DFT results

atomic N adsorbed on α-cristobalite SiO2(101) with 4.9 Si-CH3 per nm², coverage 0.61 per nm², reacted: CH3N (with CH3 from the surface, on Si); rev-vdW-DF2//r2SCAN+rVV10 (remark: not checked against measurements; other products may be lower); reactive chemisorption energy, gas-phase reference (negative = exothermic): -3.92 eV